Relaxed structures from a DFT study of these cases:
- dicobalt hexacarbonyl tert-butylacetylene adsorbed on a full inhibitor layer of (dimethylamino)trimethylsilane (bound by SiMe3(NMe2) → SiC5H14N* + ½ H2; 1.9 per nm²) on bare Ru(0001)
- the reaction CCTBA → Co2(CO)5(C6H10)* + CO* (CCTBA = dicobalt hexacarbonyl tert-butylacetylene) at a full inhibitor layer of (dimethylamino)trimethylsilane (bound by SiMe3(NMe2) → SiC5H14N* + ½ H2; 1.9 per nm²) on bare Ru(0001)
- the reaction CCTBA → CCTBA* (between the inhibitors; CCTBA = dicobalt hexacarbonyl tert-butylacetylene) at a full inhibitor layer of (dimethylamino)trimethylsilane (bound by SiMe3(NMe2) → SiC5H14N* + ½ H2; 1.9 per nm²) on bare Ru(0001)
- the reaction CCTBA → C12H9Co2O6* + H* (by C-H scission; CCTBA = dicobalt hexacarbonyl tert-butylacetylene) at a full inhibitor layer of (dimethylamino)trimethylsilane (bound by SiMe3(NMe2) → SiC5H14N* + ½ H2; 1.9 per nm²) on bare Ru(0001)
- dicobalt hexacarbonyl tert-butylacetylene adsorbed on a full inhibitor layer of (dimethylamino)trimethylsilane (bound by SiMe3(NMe2) → SiC5H14N* + ½ H2; 1.9 per nm²), less one molecule per cell, on bare Ru(0001)
- the reaction CCTBA → C12H9Co2O6* + H* (by C-H scission; CCTBA = dicobalt hexacarbonyl tert-butylacetylene) at a full inhibitor layer of (dimethylamino)trimethylsilane (bound by SiMe3(NMe2) → SiC5H14N* + ½ H2; 1.9 per nm²), less one molecule per cell, on bare Ru(0001)

They can include metastable forms and reference structures, such as a clean host or a free molecule. Learned potentials proposed many of the starting structures, and made any amorphous part.

A slab (C27Co2H52N3O6Ru100Si3), relaxed in r2SCAN+rVV10 with the first 50 atoms held:
193
Lattice="13.485 0 0 -6.7425 11.6784 0 0 0 30" pbc="T T F"
Ru 0 1.557 6
Ru 2.697 1.557 6
Ru 5.394 1.557 6
Ru 8.091 1.557 6
Ru 10.788 1.557 6
Ru -1.349 3.893 6
Ru 1.348 3.893 6
Ru 4.045 3.893 6
Ru 6.742 3.893 6
Ru 9.439 3.893 6
Ru -2.697 6.229 6
Ru 0 6.229 6
Ru 2.697 6.229 6
Ru 5.394 6.229 6
Ru 8.091 6.229 6
Ru -4.046 8.564 6
Ru -1.349 8.564 6
Ru 1.348 8.564 6
Ru 4.045 8.564 6
Ru 6.742 8.564 6
Ru -5.394 10.9 6
Ru -2.697 10.9 6
Ru 0 10.9 6
Ru 2.697 10.9 6
Ru 5.394 10.9 6
Ru 1.348 0.779 8.126
Ru 4.045 0.779 8.126
Ru 6.742 0.779 8.126
Ru 9.439 0.779 8.126
Ru 12.136 0.779 8.126
Ru 0 3.114 8.126
Ru 2.697 3.114 8.126
Ru 5.394 3.114 8.126
Ru 8.091 3.114 8.126
Ru 10.788 3.114 8.126
Ru -1.349 5.45 8.126
Ru 1.348 5.45 8.126
Ru 4.045 5.45 8.126
Ru 6.742 5.45 8.126
Ru 9.439 5.45 8.126
Ru -2.697 7.786 8.126
Ru 0 7.786 8.126
Ru 2.697 7.786 8.126
Ru 5.394 7.786 8.126
Ru 8.091 7.786 8.126
Ru -4.046 10.121 8.126
Ru -1.349 10.121 8.126
Ru 1.348 10.121 8.126
Ru 4.045 10.121 8.126
Ru 6.742 10.121 8.126
Ru 2.7 1.562 10.25
Ru 5.405 1.569 10.238
Ru 8.094 1.572 10.229
Ru -1.337 3.895 10.249
Ru 1.35 3.884 10.227
Ru 9.439 3.898 10.244
Ru -2.702 6.221 10.248
Ru -0.012 6.223 10.249
Ru 2.711 6.23 10.241
Ru -4.049 8.561 10.227
Ru 4.038 8.563 10.224
Ru 6.742 8.569 10.233
Ru -2.689 10.884 10.236
Ru 2.701 10.903 10.236
Ru 5.392 10.882 10.244
Ru 10.781 1.543 10.253
Ru 0.014 1.556 10.258
Ru 4.044 3.899 10.258
Ru 6.745 3.907 10.269
Ru 5.378 6.231 10.26
Ru 8.088 6.222 10.253
Ru -1.352 8.573 10.256
Ru 1.36 8.561 10.253
Ru -5.404 10.878 10.258
Ru -0.01 10.912 10.268
Ru 1.405 0.756 12.293
Ru 4.054 0.787 12.283
Ru 6.753 0.826 12.295
Ru 12.168 0.799 12.289
Ru -0.042 3.068 12.336
Ru 2.694 3.1 12.284
Ru 5.359 3.131 12.292
Ru 10.819 3.106 12.293
Ru 1.29 5.406 12.266
Ru 6.753 5.445 12.333
Ru -1.37 5.48 12.316
Ru 9.424 5.452 12.279
Ru -2.723 7.781 12.272
Ru 0.002 7.804 12.268
Ru 8.116 7.795 12.277
Ru 1.316 10.073 12.314
Ru -4.013 10.161 12.307
Ru 9.423 0.818 12.396
Ru 8.094 3.128 12.36
Ru 4.058 5.407 12.405
Ru 2.683 7.793 12.385
Ru 5.461 7.769 12.44
Ru -1.313 10.096 12.399
Ru 4.083 10.066 12.384
Ru 6.719 10.136 12.486
C 2.623 6.224 13.722
C 2.751 10.817 13.661
C 8.05 1.833 14.017
C -3.73 11.458 13.986
H 7.268 1.002 14.138
C -1.162 2.366 14.064
H 3.874 0.523 14.181
H -0.924 5.837 14.203
H 9.046 1.326 14.252
H 12.211 1.255 14.279
H 11.278 2.764 14.272
O 1.626 5.71 14.326
C 6.183 7.048 14.259
H 2.136 0.264 14.441
H 6.765 6.084 14.367
H -3.209 7.662 14.445
C 6.77 10.501 14.43
Co 5.297 9.35 14.522
H -2.33 4.747 14.624
H -1.111 7.886 14.615
Co 4.145 6.988 14.651
N -1.351 9.988 14.729
H 2.118 3.186 14.785
O 2.446 10.769 14.833
H 5.878 4.124 14.932
H 8.695 8.254 14.91
H 0.368 8.801 14.962
C -1.521 5.329 15.059
Si -3.106 10.096 15.134
H 5.285 2.502 15.217
C -3.729 8.33 15.154
C -0.703 8.735 15.161
H 0.413 11.055 15.179
H 5.665 0.351 15.252
H 9.071 4.667 15.303
O -6.212 11.156 15.294
C 5.93 7.809 15.407
C -0.635 11.057 15.458
C 1.615 2.705 15.633
Si -0.234 2.92 15.64
C 5.957 3.274 15.613
H -1.978 6.172 15.585
C 3.075 8.018 15.589
H 1.861 1.644 15.659
Si 7.693 2.638 15.709
C 3.945 5.67 15.766
N -0.683 4.581 15.909
C 4.781 10.191 15.935
H 10.021 3.349 16.001
C 9.056 3.862 16.042
H -3.571 7.899 16.151
H -0.831 8.565 16.241
O 2.313 8.437 16.34
H 8.088 6.389 16.37
H 2.026 3.147 16.544
H 0.667 6.118 16.464
H -0.69 10.873 16.536
H 9.657 0.901 16.556
H 5.568 3.573 16.584
O 3.617 4.908 16.559
H 8.029 9.03 16.609
H 6.613 5.468 16.667
C 0.007 5.369 16.916
C 6.373 7.62 16.869
C -3.302 10.759 16.879
O 4.536 10.778 16.892
H 3.86 0.083 16.979
N 7.685 1.47 16.981
H 8.966 4.29 17.042
C 7.19 6.336 16.984
H -0.454 0.932 17.116
C -0.823 1.957 17.128
H -4.366 10.827 17.113
H 11.576 1.929 17.215
C 7.254 8.796 17.324
C 8.927 0.832 17.361
H 0.622 4.728 17.548
H 6.672 9.7 17.485
H -0.717 5.88 17.563
H -2.833 10.113 17.628
H 2.036 11.441 17.551
H 5.711 1.711 17.677
H 4.624 6.663 17.805
H 4.562 8.43 17.801
C 5.22 7.567 17.882
C 6.691 1.389 18.029
H -0.435 2.444 18.029
H 7.495 6.177 18.022
H 9.368 1.281 18.265
H 7.73 8.53 18.271
H 6.593 0.353 18.378
H 6.955 1.999 18.908
H 5.653 7.586 18.886

A slab (C22Co2H38N2O6Ru100Si2), relaxed in r2SCAN+rVV10 with the first 50 atoms held:
172
Lattice="13.485 0 0 -6.7425 11.6784 0 0 0 27.5" pbc="T T F"
Ru 0 1.557 6
Ru 2.697 1.557 6
Ru 5.394 1.557 6
Ru 8.091 1.557 6
Ru 10.788 1.557 6
Ru -1.349 3.893 6
Ru 1.348 3.893 6
Ru 4.045 3.893 6
Ru 6.742 3.893 6
Ru 9.439 3.893 6
Ru -2.697 6.229 6
Ru 0 6.229 6
Ru 2.697 6.229 6
Ru 5.394 6.229 6
Ru 8.091 6.229 6
Ru -4.046 8.564 6
Ru -1.349 8.564 6
Ru 1.348 8.564 6
Ru 4.045 8.564 6
Ru 6.742 8.564 6
Ru -5.394 10.9 6
Ru -2.697 10.9 6
Ru 0 10.9 6
Ru 2.697 10.9 6
Ru 5.394 10.9 6
Ru 1.348 0.779 8.126
Ru 4.045 0.779 8.126
Ru 6.742 0.779 8.126
Ru 9.439 0.779 8.126
Ru 12.136 0.779 8.126
Ru 0 3.114 8.126
Ru 2.697 3.114 8.126
Ru 5.394 3.114 8.126
Ru 8.091 3.114 8.126
Ru 10.788 3.114 8.126
Ru -1.349 5.45 8.126
Ru 1.348 5.45 8.126
Ru 4.045 5.45 8.126
Ru 6.742 5.45 8.126
Ru 9.439 5.45 8.126
Ru -2.697 7.786 8.126
Ru 0 7.786 8.126
Ru 2.697 7.786 8.126
Ru 5.394 7.786 8.126
Ru 8.091 7.786 8.126
Ru -4.046 10.121 8.126
Ru -1.349 10.121 8.126
Ru 1.348 10.121 8.126
Ru 4.045 10.121 8.126
Ru 6.742 10.121 8.126
Ru 0.004 1.575 10.249
Ru 2.697 1.568 10.218
Ru 5.397 1.561 10.24
Ru 10.788 1.56 10.249
Ru 6.744 3.894 10.211
Ru 9.416 3.895 10.248
Ru 5.385 6.224 10.229
Ru -1.363 8.548 10.239
Ru -4.042 8.556 10.214
Ru 4.033 8.571 10.24
Ru 6.743 8.562 10.238
Ru -5.382 10.899 10.247
Ru -2.687 10.887 10.244
Ru 0.009 10.879 10.247
Ru 5.383 10.895 10.241
Ru 8.086 1.567 10.259
Ru -1.334 3.887 10.293
Ru 1.336 3.889 10.26
Ru 4.047 3.902 10.255
Ru -2.712 6.242 10.251
Ru 0.005 6.23 10.252
Ru 2.69 6.231 10.252
Ru 8.093 6.226 10.279
Ru 1.341 8.571 10.266
Ru 2.697 10.895 10.252
Ru 4.022 0.775 12.248
Ru 12.154 0.745 12.296
Ru 1.308 0.765 12.296
Ru 6.71 0.751 12.277
Ru 9.461 0.762 12.276
Ru 2.685 3.123 12.268
Ru 5.321 3.088 12.315
Ru 10.812 3.063 12.299
Ru -1.283 5.459 12.313
Ru 1.373 5.47 12.288
Ru 3.987 5.463 12.283
Ru 0.021 7.794 12.294
Ru 2.691 7.768 12.283
Ru 5.384 7.783 12.323
Ru 4.049 10.099 12.268
Ru -4.032 10.165 12.314
Ru -1.315 10.169 12.314
Ru 6.731 10.165 12.283
Ru 0.043 3.113 12.425
Ru 8.039 3.09 12.438
Ru 8.029 7.8 12.449
Ru 1.415 10.128 12.392
Ru 9.449 5.432 12.483
Ru 6.676 5.482 12.455
Ru -2.704 7.816 12.463
C 9.414 3.789 13.812
C 6.466 3.883 13.929
C -2.659 6.24 13.854
C 6.783 6.985 13.882
C -4.168 8.735 13.912
C 0.131 0.136 13.987
H 5.806 7.626 14.11
C -1.043 11.324 14.109
H 12.554 0.509 14.226
H 6.287 0.627 14.197
O 10.34 3.162 14.383
O -1.658 5.737 14.416
O -4.118 9.87 14.448
H 6.891 10.765 14.38
H 9.934 0.173 14.482
O 5.508 3.273 14.454
Co 7.936 4.727 14.559
Co 9.25 7.038 14.58
H 0.061 7.834 14.648
H -2.006 11.606 14.551
H 8.3 0.864 14.734
H 2.372 3.768 14.697
N 1.648 10.404 14.672
H 3.45 1.665 14.788
N 0.43 2.899 14.895
H 1.041 4.919 14.941
H 3.564 9.539 14.881
C 8.967 0.045 15.009
H 2.232 8.38 14.965
C 7.372 6.539 15.109
C 1.428 3.932 15.228
Si 1.001 1.22 15.271
H -1.508 8.296 15.289
C 2.544 9.384 15.256
Si -0.053 10.261 15.281
C -0.438 8.453 15.411
H -1.217 4.099 15.474
H 4.613 6.937 15.526
C 2.836 1.21 15.567
H 11.994 2.372 15.625
H 3.138 0.169 15.704
C -0.756 3.16 15.75
H 6.24 8.935 15.692
H 9.182 0.126 16.082
C 8.095 3.891 16.072
H 5.129 5.353 16.117
C -3.631 7.35 16.169
H 1.64 3.951 16.308
C 5.172 6.427 16.315
C 6.638 6.902 16.413
H -0.146 8.048 16.386
H 2.565 9.46 16.353
H 3.038 1.74 16.504
C 6.658 8.435 16.571
H 7.677 8.802 16.711
H -0.453 3.2 16.804
H 12.719 0.5 16.927
C 0.318 0.618 16.915
H 6.749 0.413 16.986
O 8.23 3.163 16.953
C -0.15 11.011 16.993
H -5.981 11.312 17.099
O -3.163 7.636 17.182
H 4.666 6.623 17.265
H 6.063 8.727 17.44
H -1.152 10.825 17.392
C 7.225 6.266 17.674
H 8.311 6.297 17.701
H 0.56 10.562 17.692
H 0.602 1.262 17.751
H 6.913 5.227 17.77
H 6.854 6.797 18.554

A slab (C22Co2H38N2O6Ru100Si2), relaxed in r2SCAN+rVV10 with the first 50 atoms held:
172
Lattice="13.485 0 0 -6.7425 11.6784 0 0 0 27.5" pbc="T T F"
Ru 0 1.557 6
Ru 2.697 1.557 6
Ru 5.394 1.557 6
Ru 8.091 1.557 6
Ru 10.788 1.557 6
Ru -1.349 3.893 6
Ru 1.348 3.893 6
Ru 4.045 3.893 6
Ru 6.742 3.893 6
Ru 9.439 3.893 6
Ru -2.697 6.229 6
Ru 0 6.229 6
Ru 2.697 6.229 6
Ru 5.394 6.229 6
Ru 8.091 6.229 6
Ru -4.046 8.564 6
Ru -1.349 8.564 6
Ru 1.348 8.564 6
Ru 4.045 8.564 6
Ru 6.742 8.564 6
Ru -5.394 10.9 6
Ru -2.697 10.9 6
Ru 0 10.9 6
Ru 2.697 10.9 6
Ru 5.394 10.9 6
Ru 1.348 0.779 8.126
Ru 4.045 0.779 8.126
Ru 6.742 0.779 8.126
Ru 9.439 0.779 8.126
Ru 12.136 0.779 8.126
Ru 0 3.114 8.126
Ru 2.697 3.114 8.126
Ru 5.394 3.114 8.126
Ru 8.091 3.114 8.126
Ru 10.788 3.114 8.126
Ru -1.349 5.45 8.126
Ru 1.348 5.45 8.126
Ru 4.045 5.45 8.126
Ru 6.742 5.45 8.126
Ru 9.439 5.45 8.126
Ru -2.697 7.786 8.126
Ru 0 7.786 8.126
Ru 2.697 7.786 8.126
Ru 5.394 7.786 8.126
Ru 8.091 7.786 8.126
Ru -4.046 10.121 8.126
Ru -1.349 10.121 8.126
Ru 1.348 10.121 8.126
Ru 4.045 10.121 8.126
Ru 6.742 10.121 8.126
Ru 8.098 1.542 10.232
Ru 0.007 1.57 10.246
Ru 5.39 1.555 10.234
Ru 10.787 1.558 10.25
Ru 4.039 3.886 10.245
Ru 6.748 3.894 10.246
Ru -2.688 6.216 10.247
Ru 2.689 6.236 10.23
Ru 5.405 6.226 10.238
Ru -1.33 8.56 10.23
Ru 4.037 8.564 10.22
Ru 6.75 8.562 10.206
Ru 0.009 10.883 10.249
Ru 2.691 10.89 10.249
Ru 5.396 10.909 10.245
Ru 2.686 1.561 10.256
Ru -1.343 3.897 10.26
Ru 1.343 3.901 10.293
Ru 9.45 3.907 10.252
Ru 0.006 6.224 10.269
Ru 8.099 6.233 10.253
Ru -4.051 8.553 10.252
Ru 1.34 8.564 10.256
Ru -5.394 10.91 10.26
Ru -2.692 10.885 10.252
Ru 4.049 0.747 12.276
Ru 1.335 0.753 12.341
Ru 6.716 0.77 12.256
Ru 9.47 0.76 12.276
Ru 12.121 0.758 12.265
Ru 2.678 3.092 12.315
Ru 5.374 3.082 12.297
Ru 8.125 3.057 12.292
Ru 10.796 3.108 12.273
Ru -1.331 5.448 12.299
Ru 4.096 5.434 12.346
Ru 1.341 5.496 12.345
Ru -2.644 7.793 12.314
Ru -0.019 7.799 12.288
Ru 2.767 7.836 12.342
Ru 5.399 7.813 12.329
Ru -4.05 10.138 12.282
Ru 4.052 10.131 12.267
Ru 6.738 10.094 12.304
Ru -1.326 10.169 12.333
Ru -0.037 3.112 12.393
Ru 1.39 10.112 12.401
Ru 6.717 5.417 12.463
Ru 9.439 5.452 12.472
Ru 8.102 7.795 12.462
C 3.112 6.456 13.822
C 8.271 4.555 13.913
C 6.64 8.407 13.858
C 5.464 4.665 13.954
C -4.059 7.252 13.962
C -1.194 11.53 14.03
H 6.245 0.777 14.117
H 6.683 9.549 14.108
H 2.898 3.638 14.278
O 8.26 3.433 14.449
O 2.098 6.055 14.447
H 4.612 0.274 14.464
C 1.29 0.485 14.46
H 11.054 2.771 14.54
O 5.466 3.536 14.459
Co 5.093 6.398 14.486
O -3.05 7.743 14.481
H 3.18 11.629 14.528
H 8.406 0.903 14.648
H 11.977 1.234 14.618
Co 7.988 6.307 14.564
N -0.316 3.002 14.659
N 1.435 10.452 14.702
H 2.225 0.028 14.817
H -1.301 4.872 14.775
H -6.257 11.49 14.767
H 3.174 9.293 14.94
C 8.929 0.011 15.006
C 11.935 2.271 14.985
H 0.447 4.931 15.116
C 6.567 7.651 15.078
H -0.681 8.087 15.099
C 2.632 3.136 15.235
H 1.674 8.39 15.157
Si 1.112 2.091 15.329
C -0.458 4.35 15.256
Si -0.266 10.55 15.338
C 2.163 9.34 15.352
H 3.5 2.533 15.512
H -5.18 9.616 15.549
H 5.612 10.211 15.637
H 2.575 3.978 15.926
C -0.798 8.858 15.864
H 9.093 0.125 16.086
H 11.763 2.248 16.07
C 8.635 5.874 16.113
C 4.48 6.025 16.058
H -1.854 8.871 16.138
H -0.692 4.275 16.326
C 6.667 8.427 16.413
H 2.233 9.503 16.437
H 4.593 9.036 16.475
C 8.052 9.105 16.479
C 5.575 9.507 16.474
H 6.721 0.98 16.682
H -4.648 8.374 16.675
H -0.222 8.571 16.748
C -0.26 11.612 16.884
O 9.22 5.517 17.037
O 3.962 5.7 17.032
C 0.774 1.807 17.157
H -0.027 1.085 17.326
H -5.424 9.842 17.287
H -1.261 11.582 17.324
H 5.678 10.079 17.401
H 1.681 1.39 17.606
H 6.95 6.583 17.57
H 0.433 11.24 17.644
H 0.537 2.722 17.705
C 6.497 7.567 17.67
H 5.448 7.427 17.922
H 6.97 8.068 18.518

A slab (C22Co2H38N2O6Ru100Si2), relaxed in r2SCAN+rVV10 with the first 50 atoms held:
172
Lattice="13.485 0 0 -6.7425 11.6784 0 0 0 27.5" pbc="T T F"
Ru 0 1.557 6
Ru 2.697 1.557 6
Ru 5.394 1.557 6
Ru 8.091 1.557 6
Ru 10.788 1.557 6
Ru -1.349 3.893 6
Ru 1.348 3.893 6
Ru 4.045 3.893 6
Ru 6.742 3.893 6
Ru 9.439 3.893 6
Ru -2.697 6.229 6
Ru 0 6.229 6
Ru 2.697 6.229 6
Ru 5.394 6.229 6
Ru 8.091 6.229 6
Ru -4.046 8.564 6
Ru -1.349 8.564 6
Ru 1.348 8.564 6
Ru 4.045 8.564 6
Ru 6.742 8.564 6
Ru -5.394 10.9 6
Ru -2.697 10.9 6
Ru 0 10.9 6
Ru 2.697 10.9 6
Ru 5.394 10.9 6
Ru 1.348 0.779 8.126
Ru 4.045 0.779 8.126
Ru 6.742 0.779 8.126
Ru 9.439 0.779 8.126
Ru 12.136 0.779 8.126
Ru 0 3.114 8.126
Ru 2.697 3.114 8.126
Ru 5.394 3.114 8.126
Ru 8.091 3.114 8.126
Ru 10.788 3.114 8.126
Ru -1.349 5.45 8.126
Ru 1.348 5.45 8.126
Ru 4.045 5.45 8.126
Ru 6.742 5.45 8.126
Ru 9.439 5.45 8.126
Ru -2.697 7.786 8.126
Ru 0 7.786 8.126
Ru 2.697 7.786 8.126
Ru 5.394 7.786 8.126
Ru 8.091 7.786 8.126
Ru -4.046 10.121 8.126
Ru -1.349 10.121 8.126
Ru 1.348 10.121 8.126
Ru 4.045 10.121 8.126
Ru 6.742 10.121 8.126
Ru 0.006 1.576 10.243
Ru 2.694 1.558 10.232
Ru 5.394 1.564 10.233
Ru 10.78 1.561 10.247
Ru 6.749 3.891 10.21
Ru -2.712 6.243 10.249
Ru 0.006 6.23 10.247
Ru 2.691 6.231 10.246
Ru 5.384 6.224 10.232
Ru -4.042 8.557 10.219
Ru -1.362 8.553 10.241
Ru 4.032 8.576 10.24
Ru 6.742 8.558 10.235
Ru -2.69 10.888 10.25
Ru 0.009 10.88 10.245
Ru 5.379 10.891 10.233
Ru 8.094 1.57 10.253
Ru -1.336 3.882 10.296
Ru 1.337 3.894 10.253
Ru 4.051 3.902 10.255
Ru 9.417 3.896 10.256
Ru 8.095 6.229 10.277
Ru 1.34 8.573 10.265
Ru -5.382 10.9 10.253
Ru 2.691 10.895 10.254
Ru 1.282 0.743 12.301
Ru 12.138 0.738 12.277
Ru 4.052 0.753 12.267
Ru 6.714 0.77 12.26
Ru 9.451 0.762 12.277
Ru 2.693 3.12 12.282
Ru 5.345 3.099 12.302
Ru 10.818 3.06 12.314
Ru -1.277 5.458 12.308
Ru 1.363 5.495 12.277
Ru 3.994 5.478 12.275
Ru 0.017 7.793 12.284
Ru 2.686 7.775 12.286
Ru 5.38 7.776 12.321
Ru 4.031 10.099 12.271
Ru -4.038 10.157 12.328
Ru -1.318 10.178 12.321
Ru 6.726 10.151 12.275
Ru 0.061 3.128 12.403
Ru 1.383 10.117 12.412
Ru 8.073 3.09 12.462
Ru 9.453 5.427 12.481
Ru 6.688 5.479 12.45
Ru -2.699 7.821 12.465
Ru 8.035 7.798 12.458
C -2.649 6.245 13.831
C 9.466 3.795 13.859
C 6.482 3.91 13.918
C 6.77 6.976 13.872
C 0.027 0.123 13.973
C -4.164 8.737 13.954
C -1.162 11.534 14.022
H 12.366 0.342 14.089
H 6.278 0.775 14.128
H 5.76 7.567 14.1
H 2.78 2.498 14.192
H 4.63 0.256 14.445
O 10.42 3.211 14.433
O 5.512 3.304 14.434
O -1.661 5.732 14.405
H 6.837 10.746 14.357
H 2.363 4.282 14.459
O -4.116 9.874 14.471
Co 7.959 4.741 14.567
Co 9.254 7.024 14.571
H 8.575 0.762 14.661
N 1.447 10.337 14.707
H 3.279 11.393 14.678
N 0.759 2.933 14.783
C 2.195 3.249 14.793
H -0.813 8.069 14.986
H 3.127 9.082 14.966
C 7.385 6.585 15.105
H 1.572 8.245 15.065
C 2.263 11.518 15.074
H 0.346 4.94 15.26
C 2.098 9.161 15.334
Si -0.269 10.505 15.309
Si 0.478 1.247 15.398
H 4.716 6.389 15.494
H -0.974 3.831 15.619
C 0.104 3.947 15.643
H 5.7 8.804 15.597
H 2.86 0.571 15.74
C -0.963 8.851 15.733
H 2.653 3.162 15.787
H -2.041 8.99 15.835
H 11.595 1.693 16.018
C 8.039 3.931 16.096
C -3.542 6.994 16.165
H 2.335 11.638 16.162
H 7.32 9.035 16.278
C 1.96 0.643 16.351
C 5.291 6.22 16.41
C 6.639 6.969 16.398
C 6.378 8.491 16.396
H 2.124 9.265 16.428
C 12.472 1.276 16.521
H 5.449 5.144 16.508
H 6.802 0.867 16.742
H 0.47 3.873 16.677
H -0.581 8.498 16.695
H -4.997 11.316 16.723
H 12.244 0.242 16.801
C -0.246 11.508 16.89
O 8.093 3.233 17.01
H 2.168 1.283 17.213
O -2.985 6.881 17.164
H 4.689 6.561 17.257
H 5.926 8.783 17.348
H -1.264 11.519 17.291
H -0.849 1.842 17.44
H 7.802 5.654 17.713
C 7.375 6.655 17.699
H 0.396 11.067 17.658
H 8.173 7.37 17.888
H 6.672 6.726 18.532

A slab (C10H28N2Ru100Si2), relaxed in r2SCAN+rVV10 with the first 50 atoms held:
142
Lattice="13.485 0 0 -6.7425 11.6784 0 0 0 25" pbc="T T F"
Ru 0 1.557 6
Ru 2.697 1.557 6
Ru 5.394 1.557 6
Ru 8.091 1.557 6
Ru 10.788 1.557 6
Ru -1.349 3.893 6
Ru 1.348 3.893 6
Ru 4.045 3.893 6
Ru 6.742 3.893 6
Ru 9.439 3.893 6
Ru -2.697 6.229 6
Ru 0 6.229 6
Ru 2.697 6.229 6
Ru 5.394 6.229 6
Ru 8.091 6.229 6
Ru -4.046 8.564 6
Ru -1.349 8.564 6
Ru 1.348 8.564 6
Ru 4.045 8.564 6
Ru 6.742 8.564 6
Ru -5.394 10.9 6
Ru -2.697 10.9 6
Ru 0 10.9 6
Ru 2.697 10.9 6
Ru 5.394 10.9 6
Ru 1.348 0.779 8.126
Ru 4.045 0.779 8.126
Ru 6.742 0.779 8.126
Ru 9.439 0.779 8.126
Ru 12.136 0.779 8.126
Ru 0 3.114 8.126
Ru 2.697 3.114 8.126
Ru 5.394 3.114 8.126
Ru 8.091 3.114 8.126
Ru 10.788 3.114 8.126
Ru -1.349 5.45 8.126
Ru 1.348 5.45 8.126
Ru 4.045 5.45 8.126
Ru 6.742 5.45 8.126
Ru 9.439 5.45 8.126
Ru -2.697 7.786 8.126
Ru 0 7.786 8.126
Ru 2.697 7.786 8.126
Ru 5.394 7.786 8.126
Ru 8.091 7.786 8.126
Ru -4.046 10.121 8.126
Ru -1.349 10.121 8.126
Ru 1.348 10.121 8.126
Ru 4.045 10.121 8.126
Ru 6.742 10.121 8.126
Ru 2.695 1.564 10.24
Ru 5.395 1.568 10.246
Ru 8.095 1.559 10.245
Ru 6.741 3.893 10.248
Ru -0.002 6.226 10.249
Ru -1.347 8.559 10.226
Ru 4.046 8.566 10.248
Ru -2.697 10.888 10.249
Ru 0.008 10.888 10.249
Ru 5.385 10.891 10.246
Ru 0.006 1.569 10.252
Ru 10.776 1.561 10.252
Ru -1.34 3.888 10.259
Ru 1.347 3.887 10.263
Ru 4.046 3.894 10.256
Ru 9.437 3.897 10.261
Ru -2.699 6.227 10.252
Ru 2.696 6.228 10.257
Ru 5.394 6.231 10.252
Ru 8.092 6.23 10.251
Ru -4.049 8.565 10.251
Ru 1.342 8.571 10.26
Ru 6.741 8.558 10.26
Ru -5.385 10.909 10.257
Ru 2.688 10.895 10.257
Ru 12.125 0.749 12.294
Ru 1.3 0.761 12.336
Ru 4.04 0.768 12.301
Ru 6.72 0.798 12.299
Ru 9.442 0.802 12.295
Ru 2.722 3.12 12.295
Ru 8.098 3.126 12.303
Ru 10.75 3.124 12.298
Ru 5.382 3.154 12.302
Ru 4.047 5.449 12.306
Ru 6.743 5.442 12.305
Ru -1.361 5.481 12.291
Ru 1.356 5.47 12.296
Ru 9.44 5.458 12.304
Ru -2.705 7.786 12.298
Ru -0.02 7.762 12.289
Ru 2.711 7.766 12.295
Ru 5.388 7.778 12.307
Ru 8.098 7.782 12.305
Ru -4.044 10.08 12.302
Ru 4.043 10.093 12.287
Ru 6.76 10.111 12.319
Ru -1.354 10.166 12.331
Ru 0.01 3.146 12.407
Ru 1.375 10.095 12.412
C 0.05 0.233 14.037
C -1.176 11.515 14.026
H 12.398 0.452 14.158
H 6.34 0.692 14.17
H 4.65 0.288 14.464
H 6.871 10.888 14.475
N 0 3.116 14.723
N 1.322 10.103 14.73
H 11.426 2.577 14.84
H -1.738 4.319 14.81
H -1.07 7.938 14.837
H 3.21 11.036 14.842
H 8.587 0.486 14.867
H 3.053 2.048 14.932
H 1.869 4.114 14.942
H 0.448 5.17 14.911
H 1.29 7.987 14.93
H 2.901 8.717 14.95
C -1.382 3.36 15.201
C 2.196 11.192 15.225
Si 0.622 1.497 15.288
C 0.835 4.21 15.274
C 1.865 8.842 15.286
Si -0.408 10.336 15.262
C -1.244 8.705 15.597
H -2.326 8.873 15.618
C 2.438 1.57 15.699
H 2.788 0.538 15.803
H -1.423 3.391 16.297
H 2.231 11.202 16.322
H 0.8 4.214 16.373
H 1.856 8.86 16.385
H -0.94 8.316 16.574
H 2.597 2.078 16.654
H 12.187 0.922 16.811
H 6.735 0.566 16.855
C -0.224 1.09 16.918
C -0.383 11.222 16.92
H 0.217 0.167 17.307
H -1.412 11.274 17.29
H -0.074 1.865 17.675
H 0.202 10.687 17.674
